Computed values

We ran r²SCAN+rVV10 on yttrium-doped Hf$_{0.5}$Zr$_{0.5}$O$_{2}$ in the polar Pca2_1 phase, Y on 6.25% of cation sites with compensating V_O on 1.56% of O sites ((111)-oriented film at 0% epitaxial strain, biaxial, one Hf$_{15}$Zr$_{15}$Y$_{2}$O$_{63}$ special quasirandom structure, uniform switching in which polar layers become spacers and vice versa) and found that its mean travel of the anions relative to the cations is 0.532 Å and its effective charge of an anion over its travel is -1.96 e. We ran r²SCAN+rVV10 on wurtzite Al0.83Sc0.17N with In on 16.7% of the cation sites (stress-free, one quasi-random Al32Sc8In8N48 cell, uniform polarization reversal through the layered hexagonal structure) and found that its mean travel of the anions relative to the cations is 1.188 Å and its effective charge of an anion over its travel is -2.97 e. When scandium-doped ZrO$_{2}$ in the polar Pca2_1 phase, Sc on 6.25% of cation sites with compensating V_O on 1.56% of O sites ((001)-oriented film at +2% epitaxial strain, biaxial, one Zr$_{30}$Sc$_{2}$O$_{63}$ special quasirandom structure, uniform switching through the t-phase) is calculated with r²SCAN+rVV10 (remark: the tetragonal structure is no minimum here, so the path may pass by others), the mean travel of the anions relative to the cations is 0.497 Å and the effective charge of an anion over its travel is -1.88 e. When wurtzite GaN with Ca on 12.5% of the cation sites and Si on 12.5% of the cation sites (stress-free, one quasi-random Ga36Ca6Si6N48 cell, uniform polarization reversal through the layered hexagonal structure) is calculated with r²SCAN+rVV10, the mean travel of the anions relative to the cations is 1.264 Å and the effective charge of an anion over its travel is -3.00 e. When cation-codoped polar orthorhombic HfO$_{2}$ containing La (6.25% of cation sites) and W (3.12% of cation sites) (stress-free boundary conditions, one quasirandom Hf$_{29}$La$_{2}$WO$_{64}$ simulation cell, whole-cell polarization switching that swaps polar and spacer layers) is calculated with r²SCAN+rVV10, the mean travel of the anions relative to the cations is 0.565 Å and the effective charge of an anion over its travel is -1.95 e. We ran r²SCAN+rVV10 on calcium-doped Hf$_{0.5}$Zr$_{0.5}$O$_{2}$ in the polar Pca2_1 phase, Ca on 3.12% of cation sites with compensating V_O on 1.56% of O sites ((001)-oriented film at +3% epitaxial strain, biaxial, one Zr$_{16}$Hf$_{15}$CaO$_{63}$ special quasirandom structure, uniform switching in which polar layers become spacers and vice versa) and found that its mean travel of the anions relative to the cations is 0.457 Å and its effective charge of an anion over its travel is -1.83 e. When iron-doped ZrO$_{2}$ in the polar Pca2_1 phase, Fe on 6.25% of cation sites with compensating V_O on 1.56% of O sites (stress-free boundary conditions, one quasirandom Zr$_{30}$Fe$_{2}$O$_{63}$ simulation cell, whole-cell polarization switching that swaps polar and spacer layers) is calculated with r²SCAN+rVV10, the mean travel of the anions relative to the cations is 0.516 Å and the effective charge of an anion over its travel is -1.97 e. When Te-substituted Pca2₁ ZrO$_{2}$, 6.25% of cation sites (zero stress, one Zr$_{30}$Te$_{2}$O$_{64}$ SQS supercell, coherent switching path through the t-phase) is calculated with r²SCAN+rVV10, the mean travel of the anions relative to the cations is 0.561 Å and the effective charge of an anion over its travel is -1.90 e. When cation-codoped polar orthorhombic ZrO$_{2}$ containing Y (6.25% of cation sites) and Ta (6.25% of cation sites) ((001)-oriented film at +2% epitaxial strain, biaxial, one Zr$_{28}$Y$_{2}$Ta$_{2}$O$_{64}$ special quasirandom structure, uniform switching through the t-phase) is calculated with r²SCAN+rVV10 (remark: the tetragonal structure is no minimum here, so the path may pass by others), the mean travel of the anions relative to the cations is 0.513 Å and the effective charge of an anion over its travel is -1.89 e. When polar o-HfO$_{2}$ co-doped with cation-site Al (3.12%) and anion-site F (1.56%) (stress-free boundary conditions, one quasirandom Hf$_{31}$AlO$_{63}$F simulation cell, whole-cell polarization switching that swaps polar and spacer layers) is calculated with r²SCAN+rVV10, the mean travel of the anions relative to the cations is 0.538 Å and the effective charge of an anion over its travel is -1.93 e. We ran r²SCAN+rVV10 on calcium-doped ZrO$_{2}$ in the polar Pca2_1 phase, Ca on 3.12% of cation sites with compensating V_O on 1.56% of O sites ((001)-oriented film at -3% epitaxial strain, biaxial, one Zr$_{31}$CaO$_{63}$ special quasirandom structure, uniform switching through the t-phase) and found that its mean travel of the anions relative to the cations is 0.574 Å and its effective charge of an anion over its travel is -2.08 e. When aluminum-doped HfO$_{2}$ in the polar Pca2_1 phase, Al on 6.25% of cation sites with compensating V_O on 1.56% of O sites ((111)-oriented film at -2% epitaxial strain, biaxial, one Hf$_{30}$Al$_{2}$O$_{63}$ special quasirandom structure, uniform switching through the t-phase) is calculated with r²SCAN+rVV10 (remark: the polar phase is strongly distorted; the tetragonal structure is distorted), the mean travel of the anions relative to the cations is 0.430 Å and the effective charge of an anion over its travel is -1.96 e. When Ge-substituted Pca2₁ Hf$_{0.5}$Zr$_{0.5}$O$_{2}$, 6.25% of cation sites ((001)-oriented film at -1% epitaxial strain, biaxial, one Hf$_{15}$Zr$_{15}$Ge$_{2}$O$_{64}$ special quasirandom structure, uniform switching through the t-phase) is calculated with r²SCAN+rVV10, the mean travel of the anions relative to the cations is 0.511 Å and the effective charge of an anion over its travel is -1.97 e. When calcium-doped HfO$_{2}$ in the polar Pca2_1 phase, Ca on 3.12% of cation sites with compensating V_O on 1.56% of O sites ((111)-oriented film at 0% epitaxial strain, biaxial, one Hf$_{31}$CaO$_{63}$ special quasirandom structure, uniform switching in which polar layers become spacers and vice versa) is calculated with r²SCAN+rVV10, the mean travel of the anions relative to the cations is 0.545 Å and the effective charge of an anion over its travel is -1.95 e. When cation-codoped polar orthorhombic Hf$_{0.5}$Zr$_{0.5}$O$_{2}$ containing Lu (12.5% of cation sites) and Nb (12.5% of cation sites) (stress-free boundary conditions, one quasirandom Hf$_{12}$Zr$_{12}$Lu$_{4}$Nb$_{4}$O$_{64}$ simulation cell, whole-cell polarization switching that swaps polar and spacer layers) is calculated with r²SCAN+rVV10, the mean travel of the anions relative to the cations is 0.574 Å and the effective charge of an anion over its travel is -1.97 e. When polar orthorhombic HfO$_{2}$ with both Si substitution (3.12% of cation sites) and uncompensated O-site vacancies (3.12% of O sites) (zero stress, one Hf$_{31}$SiO$_{62}$ SQS supercell, coherent switching path through the t-phase) is calculated with r²SCAN+rVV10 (remark: the tetragonal structure is distorted), the mean travel of the anions relative to the cations is 0.560 Å and the effective charge of an anion over its travel is -1.93 e. We ran r²SCAN+rVV10 on barium-doped ZrO$_{2}$ in the polar Pca2_1 phase, Ba on 3.12% of cation sites with compensating V_O on 1.56% of O sites (stress-free boundary conditions, one quasirandom Zr$_{31}$BaO$_{63}$ simulation cell, whole-cell polarization switching that swaps polar and spacer layers) and found that its mean travel of the anions relative to the cations is 0.532 Å and its effective charge of an anion over its travel is -1.97 e. When Er-doped wurtzite AlN with Er on 16.7% of cation sites (no applied stress, one quasirandom Al$_{40}$Er$_{8}$N$_{48}$ supercell, single-domain homogeneous reversal by way of the h-BN-type structure) is calculated with r²SCAN+rVV10, the mean travel of the anions relative to the cations is 1.149 Å and the effective charge of an anion over its travel is -2.99 e. When polar orthorhombic (Pca21) HfO2 with Zr on 50% of the cation sites, with the dopants filling adjacent cation planes in turn, normal to the polar phase's c axis (stress-free, Hf16Zr16O64 cell, uniform polarization reversal through the tetragonal structure) is calculated with r²SCAN+rVV10, the mean travel of the anions relative to the cations is 0.573 Å and the effective charge of an anion over its travel is -1.96 e. We ran r²SCAN+rVV10 on Te-substituted Pca2₁ ZrO$_{2}$, 3.12% of cation sites (σ = 0, Zr$_{31}$TeO$_{64}$ SQS (one configuration), homogeneous P reversal through Pbcm, O anions traversing the metal planes) and found that its mean travel of the anions relative to the cations is 0.703 Å and its effective charge of an anion over its travel is -2.06 e. When polar orthorhombic (Pca21) Hf0.5Zr0.5O2 with Sc on 12.5% of the cation sites and Nb on 12.5% of the cation sites (stress-free, one quasi-random Hf12Zr12Sc4Nb4O64 cell, uniform polarization reversal with the polar and spacer layers swapping roles) is calculated with r²SCAN+rVV10, the mean travel of the anions relative to the cations is 0.574 Å and the effective charge of an anion over its travel is -1.97 e. When Si-substituted Pca2₁ Hf$_{0.5}$Zr$_{0.5}$O$_{2}$, 3.12% of cation sites (σ = 0, Zr$_{16}$Hf$_{15}$SiO$_{64}$ SQS (one configuration), homogeneous P reversal through Pbcm, O anions traversing the metal planes) is calculated with r²SCAN+rVV10, the mean travel of the anions relative to the cations is 0.731 Å and the effective charge of an anion over its travel is -2.04 e. When polar orthorhombic (Pca21) ZrO2 with Sr on 3.12% of the cation sites and compensating vacancies on 1.56% of the O sites ((111) film at +2% biaxial strain, one quasi-random Zr31SrO63 cell, uniform polarization reversal with the polar and spacer layers swapping roles) is calculated with r²SCAN+rVV10, the mean travel of the anions relative to the cations is 0.494 Å and the effective charge of an anion over its travel is -1.97 e. When Ce-substituted Pca2₁ Hf$_{0.5}$Zr$_{0.5}$O$_{2}$, 6.25% of cation sites ((001) film, -1% biaxial strain, Hf$_{15}$Zr$_{15}$Ce$_{2}$O$_{64}$ SQS cell, homogeneous polarization switching via Pbcm with O crossing the cation planes) is calculated with r²SCAN+rVV10, the mean travel of the anions relative to the cations is 0.709 Å and the effective charge of an anion over its travel is -2.01 e. When polar orthorhombic (space group No. 29, Pca2_1) Hf$_{0.5}$Zr$_{0.5}$O$_{2}$ containing Mo on 12.5% of cation sites and compensating cation-site vacancies on 6.25% of cation sites (σ = 0, Zr$_{14}$Hf$_{12}$Mo$_{4}$O$_{64}$ SQS (one configuration), homogeneous P reversal through Pbcm, O anions traversing the metal planes) is calculated with r²SCAN+rVV10, the mean travel of the anions relative to the cations is 0.867 Å and the effective charge of an anion over its travel is -2.06 e. We ran r²SCAN+rVV10 on barium-doped ZrO$_{2}$ in the polar Pca2_1 phase, Ba on 3.12% of cation sites with compensating V_O on 1.56% of O sites ((111)-oriented film at -2% epitaxial strain, biaxial, one Zr$_{31}$BaO$_{63}$ special quasirandom structure, uniform switching in which polar layers become spacers and vice versa) and found that its mean travel of the anions relative to the cations is 0.545 Å and its effective charge of an anion over its travel is -1.97 e. We ran r²SCAN+rVV10 on cation-codoped polar orthorhombic ZrO$_{2}$ containing In (3.12% of cation sites) and Ta (3.12% of cation sites) (zero stress, one Zr$_{30}$InTaO$_{64}$ SQS supercell, coherent switching path through the t-phase) and found that its mean travel of the anions relative to the cations is 0.574 Å and its effective charge of an anion over its travel is -1.97 e. We ran r²SCAN+rVV10 on wurtzite AlN with In on 8.33% of the cation sites ((0001) film at -2% biaxial strain, one quasi-random Al44In4N48 cell, uniform polarization reversal through the layered hexagonal structure) and found that its mean travel of the anions relative to the cations is 1.267 Å and its effective charge of an anion over its travel is -2.92 e. We ran r²SCAN+rVV10 on charge-compensated La/Ge co-doped polar orthorhombic Hf$_{0.5}$Zr$_{0.5}$O$_{2}$ (Pca2_1) with La on 6.25% and Ge on 3.12% of cation sites and vacancies on 1.56% of O sites (σ = 0, Zr$_{15}$Hf$_{14}$La$_{2}$GeO$_{63}$ SQS (one configuration), homogeneous P reversal through Pbcm, O anions traversing the metal planes) and found that its mean travel of the anions relative to the cations is 0.746 Å and its effective charge of an anion over its travel is -2.03 e. When charge-compensated Y/Ge co-doped polar orthorhombic ZrO$_{2}$ (Pca2_1) with Y on 6.25% and Ge on 3.12% of cation sites and vacancies on 1.56% of O sites (σ = 0, Zr$_{29}$Y$_{2}$GeO$_{63}$ SQS (one configuration), homogeneous P reversal through Pbcm, O anions traversing the metal planes) is calculated with r²SCAN+rVV10, the mean travel of the anions relative to the cations is 0.757 Å and the effective charge of an anion over its travel is -2.01 e. When Ce-substituted Pca2₁ ZrO$_{2}$, 6.25% of cation sites ((111) film, +3% biaxial strain, Zr$_{30}$Ce$_{2}$O$_{64}$ SQS cell, homogeneous polarization switching via Pbcm with O crossing the cation planes) is calculated with r²SCAN+rVV10, the mean travel of the anions relative to the cations is 0.844 Å and the effective charge of an anion over its travel is -2.03 e. When polar o-ZrO$_{2}$ co-doped with cation-site Ga (3.12%) and anion-site F (1.56%) (stress-free boundary conditions, one quasirandom Zr$_{31}$GaO$_{63}$F simulation cell, whole-cell polarization switching that swaps polar and spacer layers) is calculated with r²SCAN+rVV10, the mean travel of the anions relative to the cations is 0.545 Å and the effective charge of an anion over its travel is -1.95 e.